Task: estimate the DD-PBE0 on HSE06 geometries result for a Sn–C defect pair (Sn<sub>Si</sub>–C<sub>i</sub>) in silicon (charge +1, spin 1/2, about Cs symmetry, nucleus: Si with 4 Si at 2.33 to 2.36 Å, 3.39 Å from the atom with the most spin, mean of 2 alike) (remark: sensitive to the k-mesh; the isotropic part lacks core polarization).
Answer: isotropic HFCC of ²⁹Si -20.1 MHz and ²⁹Si anisotropic hyperfine parameter b (with A∥ = a + 2b) -5.38 MHz

Task: estimate the HSE06 on r²SCAN+rVV10 geometries result for O-deficient, Ca-doped monoclinic Hf<sub>0.5</sub>Zr<sub>0.5</sub>O<sub>2</sub> (P21/c), 3.12% of cation sites holding Ca and 1.56% of O sites empty for charge neutrality (epitaxially strained to the (111) plane of the polar phase at +3% biaxial strain, in its own lowest-energy orientation, single Zr<sub>16</sub>Hf<sub>15</sub>CaO<sub>63</sub> SQS) (remark: not checked against measurements).
Answer: energy above the polar Pca2_1 film -42.3 meV per formula unit

Q: What does ωB97M-V//ωB97X-D3(BJ) give for the gas-phase dissociative electron attachment e⁻ + RhCp(CO)(PF3) → RhCp(CO) + PF3⁻ (remark: not checked against measurements; a ground state's spin is unsure)?
A: The E<sub>th</sub> (thermochemical, 0 K) is 2.64 eV.

Q: What does r²SCAN on r²SCAN+rVV10 geometries give for intact adsorbed ZrCl4 on bare NiAl(110) (coverage 1.08 per nm²)?
A: The work function of the adsorbate-covered surface is 4.84 eV.

Q: What does r²SCAN+rVV10 give for a 2-atom Cu cluster on bare Si0.5Ge0.5(100), with buckled dimers (p(2×2)) (lowest heaped or upright form) (remark: an atom lies within the surface)?
A: The shortest Cu-Cu distance in the cluster is 2.53 Å, the minimum distance to surface Si atoms is 2.33 Å, the cluster net charge from Bader analysis is 0.09 e, the net Hirshfeld spin moment of the cluster is 0.0 μB and the metal–support adhesion energy of the whole cluster, with the free cluster held in its adsorbed shape (positive if bound) is 4.69 eV.

Q: What does transition-state theory on rev-vdW-DF2//r²SCAN+rVV10 give for dichlorobis(cyclopentadienyl)hafnium adsorbed on a full inhibitor layer of acetylacetone (enol) (bound by Hacac + OH* → C5H7O2* + H2O; 3.3 per nm²) on a-HfO<sub>2</sub> with an OH site density of 6.7 sites/nm² (1.19 nm² supercell) (remark: not checked against measurements; one patch of a glass that a learned potential made; with estimated vibrations)?
A: The Arrhenius activation energy E<sub>a</sub>,des for desorption of the intact molecule, T = 250 °C is 0.51 eV, the log10[k<sub>des</sub>,mol (s⁻¹)] at 150 °C is 11.6 and the log10[k<sub>des</sub>,mol (s⁻¹)] at 250 °C is 12.7.

Task: estimate the RPBE result for the bound vacancy–carbon pair in nickel [Fm-3m] (ferromagnetic, equilibrium vacancy concentration, CH<sub>4</sub> and H<sub>2</sub> at 1 bar each, assuming no compound formation) (remark: not checked against measurements).
Answer: log10 of the carbon solubility (atoms per host atom) at 100 °C -33.5, log10 of the carbon solubility (atoms per host atom) at 400 °C -15.9 and log10 of the carbon solubility (atoms per host atom) at 800 °C -7.5

Task: estimate the HSE06 on r²SCAN geometries result for the oxygen recoil atom in magnesium oxide [Fm-3m] (individual trajectory, 184-atom cell, T = 0 K, struck atom bound to 6 Mg atoms and given 67.5 eV of kinetic energy, directed about 3° from [111] and 53° from the direction of a bonding partner, Mg atom 3.6 Å forward along the recoil axis at a lateral offset of 0.2 Å) (remark: not checked against measurements).
Answer: stored energy E<sub>stored</sub> of the displacement damage after structural relaxation 9.68 eV

Task: estimate the HSE06 on r²SCAN geometries result for an O atom (neighbours Ga at 1.91 Å (which has 5 O), In at 2.12 Å (6 O), In at 2.13 Å (5 O); 2.78 Å from the defect) at an O vacancy (charge 0; the missing O was bonded to 1 In and 2 Ga; nearest metals In at 1.5 Å, Ga at 1.8 Å, Ga at 2.5 Å, Ga at 3.4 Å and Ga at 3.7 Å) in amorphous oxide of In and Ga in the atomic ratio 1:5 (remark: such values missed their lab check; a learned potential made the glass).
Answer: ¹⁷O C_Q 3.28 MHz and η (EFG) 0.78

Q: What does HSE06 on r²SCAN geometries give for an In atom (bonded to 6 O at 2.12 to 2.28 Å) in amorphous oxide of In and Ga in the atomic ratio 1:2 (pristine structure from quench run 1) (remark: such values missed their lab check, which had only other elements; a learned potential made the glass)?
A: The indium-115 quadrupolar coupling C_Q is 165 MHz.

Q: What does PBE0-D3(BJ)//ωB97X-D3(BJ) give for the gas-phase dissociative electron attachment e⁻ + GeMe(OH) → Ge(OH) + CH3⁻ (remark: not checked against measurements)?
A: The E<sub>th</sub> (thermochemical, 0 K) is 2.80 eV.

Task: estimate the transition-state theory on RPBE with PBEsol's prefactor result for a single Ru adatom on the Ta(110) surface whose outermost layer is one-quarter Ni (remark: not checked against measurements; the added element's arrangement is assumed; the prefactor is assumed, and may be tenfold off).
Answer: single-path rate of place exchange between adatom and surface atom at 25 °C 1.3e+08 s⁻¹, single-path rate of place exchange between adatom and surface atom at 100 °C 9.9e+08 s⁻¹, single-path rate of place exchange between adatom and surface atom at 250 °C 9.9e+09 s⁻¹ and single-path rate of place exchange between adatom and surface atom at 400 °C 3.6e+10 s⁻¹

Q: What does r2SCAN give for a Ga atom (bonded to 4 O; 3.65 Å from the defect) at interstitial H (charge +1; as a hydroxyl; nearest metals Zn at 2.4 Å, In at 2.6 Å, Zn at 2.6 Å, Zn at 2.8 Å and In at 2.9 Å) in low-density a-InGaZnO<sub>4</sub> model with ρ = 5.24 g·cm⁻³ (remark: not checked against measurements; a learned potential made the glass; without the cell's charged background, about 0.2 eV higher per unit of positive charge; with the core hole its sign may differ)?
A: The initial-state Ga 1s core-level shift (CLS) from the mean Ga binding energy in the defect-free film is 0.38 eV and the initial-state Ga 1s core-level shift (CLS) from the same atom's binding energy in the pristine structure is 0.10 eV.

Task: estimate the CCSD(T)//ωB97X-D3(BJ) result for the gas-phase dipolar dissociation e⁻ + Co(NH<sub>2</sub>) → Co⁺ + NH<sub>2</sub>⁻ + e⁻ (remark: not checked against measurements).
Answer: E<sub>th</sub> (thermochemical, 0 K) 9.63 eV

Q: What does scalar-relativistic Hartree-Fock give for the Ni–Au pair (neutral atoms, isolated) (lowest-lying state found, measured from the free-atom dissociation limit) (remark: not checked against measurements)?
A: The interaction energy at a separation of 0.35 Å is 7801.8 eV, the interaction energy at a separation of 0.4 Å is 5297.5 eV, the interaction energy at a separation of 0.45 Å is 3727.4 eV, the interaction energy at a separation of 0.5 Å is 2687.0 eV, the interaction energy at a separation of 0.6 Å is 1424.6 eV and the interaction energy at a separation of 0.7 Å is 778.1 eV.

Task: estimate the rev-vdW-DF2 result for CH<sub>3</sub>C on Mo(111) (surface cell area 1.2 nm²).
Answer: mean formation energy per adsorbate at 8.3 per nm², against CH<sub>4</sub>(g) and H<sub>2</sub>(g) 1.39 eV

Q: What does transition-state theory on r²SCAN+rVV10 give for the reaction [C2H5O]* + MoO2Cl2 → Cl* + [C2H5O]MoO2Cl at a full inhibitor layer of ethanol (bound by EtOH → C2H5O* + ½ H2; 6.7 per nm²) on clean TiN(100) surface (supercell area 1.78 nm², p<sub>gas</sub> = 10 Pa) (remark: not checked against measurements; its electronic state is in doubt; the adsorbed precursor is ionized, so this holds only at about one per cell; with estimated vibrations)?
A: The Arrhenius activation energy E<sub>a</sub> with the adsorbed state as initial state, T = 400 °C is 1.35 eV, the log10 of the prefactor of the reaction from the adsorbed state in s⁻¹ at 400 °C is 10.5 and the log10[k(400 °C)/s⁻¹] for the adsorbed precursor state reacting is 0.5.

Task: estimate the r²SCAN+rVV10 result for the band of the bend of OH bonded to Si (mixed with the motion of the slab's own bonds; the higher in wavenumber of 2 such; one mode per cell) at the reacting site before the step O-H* + Si(nPr)Cl3 → O-Si(nPr)Cl2* + HCl on low-cristobalite SiO<sub>2</sub>(101) (single-silanol coverage: 4.9 nm⁻²) (cell area 1.6 nm²) (remark: such values missed their lab check in r2SCAN+rVV10).
Answer: harmonic normal-mode frequency 981 cm⁻¹

Task: estimate the PBEsol (partly with r²SCAN force constants) + T-matrix and Boltzmann transport result for Hf substituting for Ga in beta-gallium oxide [C2/m] (octahedrally coordinated Ga site, q = +1, defect density 1e20 cm⁻³, without phonon-carrier scattering) (remark: the same calculation in r2SCAN missed its lab check on dopants that give free carriers; the defect's scattering is probably a little low; the longest shear waves are probably too slow).
Answer: average rate of phonon scattering by defects at 1 THz 0.52 ns⁻¹

Task: estimate the optB88-vdW//rev-vdW-DF2 result for the reaction SiN(C(CH3)(NCH3))(CH3)* → Me-amd* + Si* on Co/Si-terminated CoSi(100) (Me-amd: N,N'-dimethylacetamidinate) (remark: not checked against measurements).
Answer: reaction energy relative to isolated adsorbed species, without coadsorbate interactions -0.53 eV

Q: What does HSE06 give for a Ti–H defect pair (Ti<sub>Hf</sub>–H<sub>i</sub>) in HZO [Pc] (ordered phase of the alloy, minimum-energy defect configuration at each q) (remark: the supercell may bias an open shell's anisotropy; not checked against measurements)?
A: The strain derivative of the formation energy in charge state 0 under tensile biaxial strain in the (001) plane is 27 meV/% and the strain derivative of the defect formation energy under uniaxial tension along [100], charge state 0 is 7 meV/%.

Q: What does r²SCAN on r²SCAN+rVV10 geometries give for a surface Si atom (bonded to 3 Co and 3 Si, and to F of the adsorbate; level with the adsorbate-free surface's top heavy atom) beside reacted BF3 (split into BF2 (on Co) and F (on Si)) on uncovered (111) face of CoSi<sub>2</sub> with a terminal silicon–cobalt–silicon trilayer (adsorbed at an areal density of 0.91/nm²) (remark: other products may be lower)?
A: The atoms-in-molecules (AIM) charge on Si in the ground state is 1.19 e and the Bader charge on core-ionised Si, counting the hole's positive charge is 0.42 e.

Task: estimate the RPBE//rev-vdW-DF2 result for the elementary step cyclo[C(CH)CHCHCHCH]* → cyclo[C(C)CHCHCHCH]* + H* on the Rh(211) surface (remark: not checked against measurements).
Answer: reaction energy relative to isolated adsorbed species, without coadsorbate interactions -0.40 eV

Task: estimate the HSE06 on r²SCAN geometries result for an O atom (bonded to 1 Ga and 3 Zn; 2.91 Å from the defect) at an O vacancy (charge 0; the missing O was bonded to 2 Ga and 1 Zn; nearest metals Ga at 1.6 Å, Ga at 1.6 Å, Zn at 2.9 Å, Zn at 3.4 Å and Zn at 3.4 Å) in amorphous Ga-Zn oxide (Ga:Zn = 1:2) (remark: such values missed their lab check; a learned potential made the glass; includes a lasting rearrangement of the glass).
Answer: ¹⁷O C_Q -2.28 MHz

Q: What does r²SCAN-D4//ωB97X-D3(BJ) give for the electron-impact fragmentation of CuCl(OH<sub>2</sub>) gas into the anion CuCl⁻ and the cation H<sub>2</sub>O⁺ (remark: not checked against measurements)?
A: The E<sub>th</sub> (thermochemical, 0 K) is 12.13 eV.

Task: estimate the rev-vdW-DF2 on r²SCAN+rVV10 geometries result for one H2O molecule in amorphous silicon oxycarbide with 9% C and no H (modelled as Si42C10O64) (at one cell's bottleneck, in a ring of 7 Si, 2 C and 5 O atoms, centred 1.54 Å from the nearest atom of the undisturbed glass, closest contact H to O 1.69 Å) (remark: not checked against measurements; the glass is a bond-switching model; for the intact gas, which may also react with the glass).
Answer: percolation barrier for permeation through the glass, measured from the free gas 0.87 eV and bottleneck energy of the easiest diffusion path through the glass, relative to the most stable site 1.38 eV

Q: What does binary-encounter-Bethe (BEB) theory on Hartree-Fock orbitals with an ωB97M-V threshold give for gaseous CuCp(CO) (name: carbonyl(cyclopentadienyl)copper) (remark: not checked against measurements; Hartree-Fock's electronic state may differ from DFT's)?
A: The total electron-impact ionization cross section at the peak is 15.4 Å² and the peak position of the electron-impact ionization cross section is 88 eV.

Q: What does LAK on r²SCAN geometries give for P-site-doped InP (F-43m) with 6.1×10²⁰ Ge atoms per cm³ (3.12% of that sublattice) (periodic dopant array, charge state q = 0, cell fixed to the undoped r2SCAN+rVV10 lattice, no SOC) (remark: not checked against measurements)?
A: The Fermi level depth below the valence band maximum (undoped host, rigid-band approximation, same hole concentration) is 0.166 eV and the g(E<sub>F</sub>) of the undoped host in the rigid-band model at equal hole concentration is 5.7e+21 per eV per cm³.

Task: estimate the PBEsol result for Be substituting for Al in L12 scandium trialuminide (remark: not checked against measurements).
Answer: defect relaxation volume -5.7 Å3, lower bound over defect orientations of the formation energy change per unit tensile biaxial strain in the (001) plane 51 meV/%, biaxial strain coefficient of the defect formation energy ((001) plane, tensile positive), highest value over all orientations 52 meV/% and slope of defect formation energy vs. axial tensile strain, uniaxial stress in the [100] direction 21 meV/%

Q: What does DD-PBE0 give for an interstitial O<sub>2</sub> molecule in amorphous In-Ga-Zn oxide (In:Ga:Zn = 2:3:1) (mean for sites next to voids, Fermi energy at the conduction band edge, with respect to gaseous O<sub>2</sub>) (remark: a learned potential made the glass; not checked against measurements, and a related check on crystals missed; without dispersion)?
A: The E<sub>f</sub> (q = 0) is 1.03 eV, the E<sub>f</sub> (q = -1) is 0.01 eV and the E<sub>f</sub> (q = -2) is -1.13 eV.

Task: estimate the rev-vdW-DF2 result for Rh single atom on pristine 1H-phase NbS<sub>2</sub> monolayer, free-standing (remark: not checked against measurements).
Answer: activation energy for penetration of the sheet from the site where it lands 2.12 eV and trans-sheet penetration energy barrier measured from the deepest adsorption or binding site 2.68 eV

Task: estimate the optB88-vdW//rev-vdW-DF2 result for HF/Ir(211) (remark: the same calculation in rev-vdW-DF2 missed its lab check on binding energies).
Answer: harmonic Gibbs free energy of adsorption at 10 Pa and 200 °C 0.65 eV, harmonic Gibbs free energy of adsorption at 10 Pa and 300 °C 0.84 eV and harmonic Gibbs free energy of adsorption at 10 Pa and 400 °C 1.03 eV